HfO₄Zr [Pc], (Sr_Hf + V_O) complex, polar orthorhombic phase, Hf and Zr in alternate (001) planes, charge -1, spin 1/2, on the O site with 2 Hf and 1 Zr at a mean 2.11 Å, about C1 symmetry, nucleus: Zr with 7 O at 2.04 to 2.27 Å, 3.53 Å from the atom with the most spin by r2SCAN on HSE06 geometries -> ⁹¹Zr quadrupole coupling constant CQ 21.6 MHz, local spin population from Voronoi analysis 0.009 electrons
indium zinc oxide (amorphous, 2 In per 1 Zn), O atom (bonded to 4 In at 2.08 to 2.29 Å), quenched, defect-free, sample ID 3 by HSE06 on r2SCAN geometries (remark: such values missed their lab check; a learned potential made the glass) -> C_Q(¹⁷O) 2.85 MHz